We ran DFT-PBE on SrMn₂O₄ [C2/c] (uniaxial [100] strain of +1%) and found that its longest distance from Mn to its first shell of neighbours is 1.903 Å and its mean transverse strain is -0.364 %. We ran DFT-PBEsol on MoMn [Cmmm] and found that its longest distance from Mn to its first shell of neighbours is 3.070 Å. When CaMnO2 [C2/m] (-0.8% biaxial strain in the (001) plane) is calculated with DFT-PBE, the longest distance from Mn to its first shell of neighbours is 2.278 Å and the strain normal to the (001) plane is 0.555 %. We ran DFT-PBE on MnHgSe2 [Cm] (+2% uniaxial strain along [001]) and found that its longest distance from Mn to its first shell of neighbours is 2.578 Å and its mean transverse strain is -0.701 %. When MnFe₂ [C2/m] (under biaxial strain of -2.4% in the (010) plane) is calculated with DFT-PBEsol, the longest distance from Mn to its first shell of neighbours is 2.455 Å and the strain normal to the (010) plane is 2.202 %. When MnFeNi₂ [Cmmm] (under biaxial strain of -1.2% in the (100) plane) is calculated with DFT-PBEsol, the longest distance from Mn to its first shell of neighbours is 2.489 Å and the strain normal to the (100) plane is 0.740 %. We ran DFT-PBEsol on Mn₃Fe₃Ga₂ [Amm2] (under biaxial strain of +3% in the (010) plane) and found that its longest distance from Mn to its first shell of neighbours is 2.717 Å and its strain normal to the (010) plane is -2.221 %. When TaMnFe [Amm2] (uniaxial [100] strain of -3%) is calculated with DFT-PBEsol, the longest distance from Mn to its first shell of neighbours is 2.463 Å and the mean transverse strain is 0.915 %. We ran DFT-PBEsol on MnCoFe₆ [Pmm2] (at a pressure of 4 GPa) and found that its longest distance from Mn to its first shell of neighbours is 2.441 Å and its change in volume is -1.210 %. When MnPtNi₂ [Pmmm] is calculated with DFT-PBE, the longest distance from Mn to its first shell of neighbours is 2.697 Å. When MnCoF₄ [Cmm2] (uniaxial [010] strain of +0.8%) is calculated with DFT-PBE, the longest distance from Mn to its first shell of neighbours is 2.154 Å and the mean transverse strain is -0.151 %. We ran DFT-PBE on MnCo₇ [Cmm2] and found that its longest distance from Mn to its first shell of neighbours is 2.542 Å.